Calculated properties

## ordered PdGa$_{0.25}$Al$_{0.75}$ (R3), neutral antisite Al on the Ga sublattice (Al$_{Ga}$), 32 atoms per supercell
DFT-r2SCAN results
average outward displacement of the defect's nearest neighbors: -0.011 Å
largest displacement of a host atom: 0.015 Å